Computed values

| formula | system | functional | result |
|---|---|---|---|
| second transition state in the aqueous cleavage of the Nb-N bond of NbO(OH)2-NHNbO(OH)2 (a cluster model of the oxidised surface of a nitride of Nb) by H3PO4 | 3 further explicit waters, etchant at 1 mol/L, a path on which the metal first binds the new group; at this point: H transfer | ωB97M-V/SMD//B3LYP-D4 | Nb-N Wiberg bond order (bond to the leaving group) 0.47; intrinsic atomic orbital charge on the central Nb 1.83 e; intrinsic atomic orbital charge on the leaving N -0.95 e |
| second intermediate in the aqueous cleavage of the Nb-N bond of NbO(OH)2-NHNbO(OH)2 (a cluster model of the oxidised surface of a nitride of Nb) by H2O2 (keeping its O-O bond) | 3 further explicit waters, etchant at 1 mol/L, a path on which the metal first binds the new group; at this point: with the bond whole and a new group other than water on the metal | ωB97M-V/SMD//B3LYP-D4 | Nb-N Wiberg bond order (bond to the leaving group) 0.46; intrinsic atomic orbital charge on the central Nb 1.83 e; intrinsic atomic orbital charge on the leaving N -0.96 e |
| first intermediate in the aqueous cleavage of the Nb-N bond of NbO(OH)2-NHNbO(OH)2 (a cluster model of the oxidised surface of a nitride of Nb) by H3PO4 | 3 further explicit waters, etchant at 1 mol/L, a path on which the metal first binds the new group; at this point: with the bond whole and a new group other than water on the metal | ωB97M-V/SMD//B3LYP-D4 | Nb-N Wiberg bond order (bond to the leaving group) 0.56; intrinsic atomic orbital charge on the central Nb 1.83 e; intrinsic atomic orbital charge on the leaving N -0.95 e |
| second transition state in the aqueous cleavage of the Nb-N bond of NbO(OH)2-NHNbO(OH)2 (a cluster model of the oxidised surface of a nitride of Nb) by HF | 3 further explicit waters, etchant at 1 mol/L, a path on which the metal first binds the new group; at this point: Nb-N breaks and H transfer | ωB97M-V/SMD//B3LYP-D4 | Nb-N Wiberg bond order (bond to the leaving group) 0.05; intrinsic atomic orbital charge on the central Nb 1.89 e; intrinsic atomic orbital charge on the leaving N -0.98 e |
| aqueous NbO(OH)2-NHNbO(OH)2 | before any attack on the bond shown by the dash | ωB97M-V/SMD//B3LYP-D4 | Nb-N Wiberg bond order (bond to the leaving group) 0.88; intrinsic atomic orbital charge on the central Nb 1.85 e; intrinsic atomic orbital charge on the leaving N -1.02 e; HOMO energy -10.074 eV; LUMO energy (may be a diffuse state) 0.548 eV |